{"compound": "rhombohedral perovskite CsGeBr3", "method": "optB86b-vdW", "formation energy per atom [eV/atom]": -1.17}
{"compound": "Cs3ZnAlO4", "space_group": "C2", "method": "DFT (r2SCAN)", "atomic volume [Å3/atom]": 21.0}
{"compound": "La2Ir3Al9", "space_group": "Cmcm", "method": "r²SCAN, Reuss's bound at 300 K", "r2SCAN Reuss-averaged bulk modulus at 300 K [GPa]": 123.3}
{"compound": "ScAlB4", "space_group": "Immm", "method": "DFT (r2SCAN)", "α_sol (flat surface) [%]": 50, "LSPR quality factor −ε′/ε″ (λ = 555 nm)": 0.00, "optical reflectance for 555 nm light [%]": 41, "T_vis (daylight, 10 nm thick film) [%]": 34, "variation of reflectance R with polarisation at 555 nm [points]": 11, "ratio of the two largest principal plasma energies (smaller/larger)": 0.81}
{"compound": "Na2Ge2O5", "space_group": "P4/nmm", "method": "DFT (r2SCAN)", "B_0 [GPa]": 107}
{"compound": "SnSb", "space_group": "P-3m1", "experiment": "SnSb (phase not stated): density 6.94 g/cm³", "method": "vdW-DF-cx", "crystal density [g/cm3]": 6.07, "energy relative to competing phases [meV/atom]": 76, "electronic density of states at the Fermi level N(E_F) [per eV per atom]": 0.17}
{"compound": "Sr8TiSn3O16", "space_group": "Immm", "method": "DFT (r2SCAN)", "energy separation to the next band at the valence band maximum [eV]": 0.27, "minimum CB to CB+1 separation ΔE_min around the CBM [eV]": 0.07, "minimum energy spacing between the highest and second-highest valence bands near the band edge [eV]": 0.00, "energy separation between the CBM and the opposite-spin conduction band edge [eV]": 0.00, "energy separation between the VBM and the opposite-spin valence band edge [eV]": 0.00}
{"compound": "Pb3V2O8", "space_group": "C2/c", "method": "r²SCAN+rVV10", "crystal density [g/cm3]": 7.27, "energy relative to competing phases [meV/atom]": -5, "E_coh per atom [eV/atom]": 5.33}